We ran transition-state theory on optB88-vdW//r²SCAN+rVV10 on MoCl5 adsorbed on a full inhibitor layer of octylphosphonic acid (bound by OctPO3H2 → OctPO3H2*; 4.5 per nm²), less one molecule per cell, on amorphous Al2O3 with 7.2 OH per nm² (1.11 nm² cell, gas at 10 Pa) (remark: not checked against measurements; one patch of a glass that a learned potential made; the reference layer relaxed to a lower form; the slab has a lower form; with estimated vibrations) and found that its log10 of the equilibrium fractional coverage by the intact molecule at 400 °C, ignoring reactions is -4.0.
When B2H6 adsorbed on Ge(100)-(2×1), with one H on each dimer atom (1.28 nm² cell, gas at 10 Pa) is calculated with transition-state theory on HSE06-D3(BJ)//r²SCAN+rVV10 (remark: not checked against measurements), the log10 of the equilibrium fractional coverage by the intact molecule at 250 °C, ignoring reactions is -8.1.
When HfCl4 adsorbed on a full inhibitor layer of (dimethylamino)trimethylsilane (bound by SiMe3(NMe2) → SiC5H14N* + H*; 2.7 per nm²) on bare CoSi2(111), ending in a Si-Co-Si trilayer (1.10 nm² cell, gas at 10 Pa) is calculated with transition-state theory on optB88-vdW//r²SCAN+rVV10 (remark: not checked against measurements; with estimated vibrations), the log10 of the equilibrium fractional coverage by the intact molecule at 250 °C, ignoring reactions is -8.7.
We ran transition-state theory on rev-vdW-DF2//r²SCAN+rVV10 on GeCl4 adsorbed on 2×1 reconstruction of the Si0.5Ge0.5 (100) surface terminated with one chlorine per dimerized atom (1.22 nm² cell, gas at 10 Pa) (remark: not checked against measurements; one random arrangement of the alloy) and found that its log10 of the equilibrium fractional coverage by the intact molecule at 250 °C, ignoring reactions is -10.0.
We ran transition-state theory on HSE06-D3(BJ)//r²SCAN+rVV10 on tricarbonyl(trimethylenemethane)ruthenium adsorbed on a full inhibitor layer of butylphosphonic acid (bound by BuPO3H2 + OH* → PC4H10O3* + H2O; 3.4 per nm²) on OH-terminated a-MoO3 (4.1 OH/nm²) as a model for molybdenum native oxide (1.46 nm² cell, gas at 10 Pa) (remark: not checked against measurements; one patch of a glass that a learned potential made; with estimated vibrations) and found that its log10 of the equilibrium fractional coverage by the intact molecule at 250 °C, ignoring reactions is -9.5.
When (benzene)(1,3-cyclohexadiene)ruthenium adsorbed on hydroxylated monoclinic ZrO2(-111), with 4.5 bridging OH per nm² (1.33 nm² cell, gas at 10 Pa) is calculated with transition-state theory on ωB97M-V//r²SCAN+rVV10 (remark: not checked against measurements), the log10 of the equilibrium fractional coverage by the intact molecule at 250 °C, ignoring reactions is -4.4.
We ran transition-state theory on r²SCAN+rVV10 on tetrakis(dimethylamido)hafnium adsorbed on a full inhibitor layer of aniline (bound by aniline → C6H6N* + H*; 2.7 per nm²), less one molecule per cell, on bare NiSi(010), in the setting Pnma, whose b is the shortest axis (1.13 nm² cell, gas at 10 Pa) (remark: not checked against measurements; the slab has a lower form; with estimated vibrations) and found that its log10 of the equilibrium fractional coverage by the intact molecule at 250 °C, ignoring reactions is -5.0.
We ran transition-state theory on rev-vdW-DF2//r²SCAN+rVV10 on ethanol adsorbed on clean c-TaN(100), distorted (1.54 nm² cell, gas at 10 Pa) (remark: not checked against measurements; a structure isn't fully relaxed; its electronic state is in doubt; the ideal slab's distortion is peculiar to this cell) and found that its log10 of the equilibrium fractional coverage by the intact molecule at 250 °C, ignoring reactions is -2.9.
When MoCl5 adsorbed on a full inhibitor layer of butylsilane (bound by SiH3(nBu) → SiC4H11* + ½ H2; 5.6 per nm²), less one molecule per cell, on bare TiN(100) (1.78 nm² cell, gas at 10 Pa) is calculated with transition-state theory on r²SCAN+rVV10 (remark: not checked against measurements; the adsorbed precursor is ionized, so this holds only at about one per cell; with estimated vibrations), the log10 of the equilibrium fractional coverage by the intact molecule at 400 °C, ignoring reactions is -5.3.
We ran transition-state theory on rev-vdW-DF2//r²SCAN+rVV10 on H2O adsorbed on a full inhibitor layer of ethanol (bound by EtOH + OH* → C2H5O* + H2O; 5.6 per nm²) on Cu2O(100) with a bridging OH density of 5.6 nm⁻², as a model of the native oxide on Cu (1.43 nm² cell, gas at 10 Pa) (remark: r2SCAN+rVV10 missed its lab check on layers' densities and losses) and found that its log10 of the equilibrium fractional coverage by the intact molecule at 250 °C, ignoring reactions is -10.8.
When (diisopropylamino)silane adsorbed on a full inhibitor layer of butanethiol (bound by BuSH → C4H9S* + ½ H2; 6.1 per nm²) on clean (110) facet of W (1.48 nm² cell, gas at 10 Pa) is calculated with transition-state theory on optB88-vdW//r²SCAN+rVV10 (remark: not checked against measurements; with estimated vibrations), the log10 of the equilibrium fractional coverage by the intact molecule at 250 °C, ignoring reactions is -9.3.
We ran transition-state theory on HSE06-D3(BJ)//r²SCAN+rVV10 on H2 adsorbed on a full inhibitor layer of acetic acid (bound by AcOH + OH* → C2H3O2* + H2O; 3.4 per nm²) on amorphous WO3 with an OH density of 4.1 nm⁻², as a model of native W oxide (1.46 nm² cell, gas at 10 Pa) (remark: r2SCAN+rVV10 missed its lab check on layers' densities and losses; one patch of a glass that a learned potential made; the reference surface relaxed to a lower form) and found that its log10 of the equilibrium fractional coverage by the intact molecule at 250 °C, ignoring reactions is -7.2.
When tetrakis(dimethylamido)hafnium adsorbed on a full inhibitor layer of pinacolborane (bound by HBpin + H* → BC6H12O2* + H2; 3.3 per nm²), less one molecule per cell, on non-crystalline HfO2 with 6.7 surface OH groups per square nanometer (1.19 nm² cell, gas at 10 Pa) is calculated with transition-state theory on r²SCAN+rVV10 (remark: not checked against measurements; one patch of a glass that a learned potential made; with estimated vibrations), the log10 of the equilibrium fractional coverage by the intact molecule at 250 °C, ignoring reactions is -7.2.
When (cyclopentadienyl)tris(dimethylamido)hafnium adsorbed on a full inhibitor layer of octylphosphonic acid (bound by OctPO3H2 + NH2* → PC8H18O3* + NH3; 4.3 per nm²), less one molecule per cell, on amorphous Si3N4 with 4.3 NH2 and 4.3 NH per 100 Å² of surface (1.16 nm² cell, gas at 10 Pa) is calculated with transition-state theory on ωB97M-V//r²SCAN+rVV10 (remark: not checked against measurements; one patch of a glass that a learned potential made; the reference layer relaxed to a lower form; the slab has a lower form; with estimated vibrations), the log10 of the equilibrium fractional coverage by the intact molecule at 250 °C, ignoring reactions is -7.9.
When tricarbonyl(trimethylenemethane)ruthenium adsorbed on a full inhibitor layer of p-toluidine (bound by toluidine → C7H8N* + ½ H2; 1.9 per nm²) on clean (0001) facet of Ru (1.57 nm² cell, gas at 10 Pa) is calculated with transition-state theory on r²SCAN+rVV10 (remark: not checked against measurements; it binds more strongly between the inhibitors; rates may be too high at low temperature; with estimated vibrations), the log10 of the equilibrium fractional coverage by the intact molecule at 250 °C, ignoring reactions is -8.7.
We ran transition-state theory on r²SCAN+rVV10 on MoCl5 adsorbed on a full inhibitor layer of octylphosphonic acid (bound by OctPO3H2 + OH* → PC8H18O3* + H2O; 4.1 per nm²), less one molecule per cell, on non-crystalline SiO2 with 4.1 surface OH groups per square nanometer (1.45 nm² cell, gas at 10 Pa) (remark: not checked against measurements; one patch of a glass that a learned potential made; the reference layer relaxed to a lower form; the slab has a lower form; with estimated vibrations) and found that its log10 of the equilibrium fractional coverage by the intact molecule at 400 °C, ignoring reactions is -7.7.